Computed values

At the HSE06 ΔSCF on r2SCAN+rVV10 geometries level, a surface O atom (bonded to Si, and to Ge of the adsorbate; 0.1 Å above the adsorbate-free surface's top heavy atom) beside the adsorbed product of the step O-Ge(OEt)3* + Sb(SiMe3)3 → O-Ge(OEt)2(Sb(SiMe3)2)* + SiMe3(OEt) (earlier: Ge(OEt)4 binds at O-H and loses OEt as EtOH) on α-cristobalite SiO2(101) surface with 4.9 single silanol groups per nm² (coverage 0.61 per nm²) (remark: its lab check passed, but had no case like this; the product may have lower forms; less sure, as electrons probably drifted into a level that the hole pulls down) shows a binding energy E_b of the oxygen 1s level with respect to the vacuum level of the surface without adsorbates (calibrated to one measured line) of 537.20 eV and an O 1s binding energy shift relative to the substrate peak of -0.75 eV.
According to r2SCAN+rVV10, a single Mg adatom on Ag(111) (remark: this method missed its lab check on barriers) has a surface migration energy by the hopping mechanism, easiest direction of 0.039 eV.